Calculated properties

RPBE gives Co<sub>2</sub>CaCO (Fmmm) (remark: doubtful: it includes the strain energy of another functional's geometry) a ΔE<sub>f</sub> of -0.3 eV atom⁻¹.
DFT-r2SCAN gives AlTlH<sub>4</sub> (I4/mcm) a ΔE<sub>f</sub> of 0.1 eV atom⁻¹.
r2SCAN+rVV10 predicts that Mo<sub>3</sub>SnS<sub>8</sub> (Imm2) (remark: doubtful: it includes the strain energy of another functional's geometry) has a ΔE<sub>f</sub> of -0.7 eV atom⁻¹.
DFT-PBEsol gives AlScLu<sub>2</sub>O<sub>6</sub> (R-3) (R-3 ordering, 64% unlike pairs) a ΔE<sub>f</sub> of -3.4 eV atom⁻¹.
DFT-PBEsol predicts that Zn<sub>2</sub>Cd<sub>4</sub>SeS<sub>5</sub> (P3m1) has a ΔE<sub>f</sub> of -0.7 eV atom⁻¹.
TPSS gives Ru<sub>2</sub>SrBaO<sub>6</sub> (Imm2) (remark: doubtful: it includes the strain energy of another functional's geometry) a ΔE<sub>f</sub> of -1.8 eV atom⁻¹.
PET-OMAD-S+D3(BJ) (machine-learned potential) predicts that Sn<sub>3</sub>Se<sub>2</sub>S<sub>4</sub> (P-1) has a ΔE<sub>f</sub> of -0.5 eV atom⁻¹.
PBE+D3(BJ) gives TiV<sub>3</sub>S<sub>4</sub>Se<sub>4</sub> (P-6m2) a ΔE<sub>f</sub> of -0.9 eV atom⁻¹.
PET-OMat-S (machine-learned potential) predicts that TiIn<sub>2</sub>MgN<sub>4</sub> (P-6m2) has a ΔE<sub>f</sub> of -0.4 eV atom⁻¹.
DFT-r2SCAN gives TaZr2C3 (P-6m2) (remark: doubtful: it includes the strain energy of another functional's geometry) a ΔE<sub>f</sub> of -0.7 eV atom⁻¹.
MACE-MPA-0 (machine-learned potential) gives Au<sub>2</sub>InN (P4/mmm) a ΔE<sub>f</sub> of 0.7 eV atom⁻¹.
DFT-PBE predicts that SnPd<sub>2</sub>Ag (R3m) (remark: doubtful: it includes the strain energy of another functional's geometry) has a ΔE<sub>f</sub> of -0.3 eV atom⁻¹.
DFT (LDA) predicts that Al<sub>4</sub>AsSb<sub>3</sub> (R3m) has a ΔE<sub>f</sub> of -0.2 eV atom⁻¹.
SevenNet-l3i5 (machine-learned potential) predicts that Hf2Ag (Cmmm) has a ΔE<sub>f</sub> of 0.1 eV atom⁻¹.
PBE+D3(BJ) predicts that W<sub>4</sub>S<sub>5</sub>Se<sub>3</sub> (Pm) (Pm ordering, 46% unlike pairs) has a ΔE<sub>f</sub> of -0.8 eV atom⁻¹.
MACE-MPA-0 (machine-learned potential) predicts that InGaPSb (P2221) has a ΔE<sub>f</sub> of -0.2 eV atom⁻¹.
PBE+U gives Li2VCrO4 (C2/c) a ΔE<sub>f</sub> of -2.4 eV atom⁻¹.
DFT-PBEsol predicts that rocksalt TaC (Fm-3m) has a ΔE<sub>f</sub> of -0.7 eV atom⁻¹. Experiment gives it a formation enthalpy of -142 kJ/mol, or -0.736 eV/atom (298 K).
DFT-r2SCAN predicts that TiSn3S8 (Pm) (remark: doubtful: it includes the strain energy of another functional's geometry) has a ΔE<sub>f</sub> of -0.7 eV atom⁻¹.
r2SCAN+D4 gives monoclinic NaOH (P2<sub>1</sub>/m) a ΔE<sub>f</sub> of -1.5 eV atom⁻¹. In the lab, NaOH (rhombic, Cmcm) shows a formation enthalpy of -425 kJ/mol (298 K).
DFT-PBEsol gives PtTaSi (F-43m) a ΔE<sub>f</sub> of -0.3 eV atom⁻¹.
DFT-PBE predicts that MnSe<sub>2</sub> (Fd-3m) has a ΔE<sub>f</sub> of -0.5 eV atom⁻¹. When MnSe2 (Pa-3) is measured, the formation enthalpy is -40 kcal/mol, or -0.578 eV/atom.
PET-OMAD-S (machine-learned potential) gives B<sub>6</sub>As (R-3m) a ΔE<sub>f</sub> of -0.2 eV atom⁻¹.
DFT-PBEsol gives HfPb4Ge5 (I-4) a ΔE<sub>f</sub> of 0.4 eV atom⁻¹.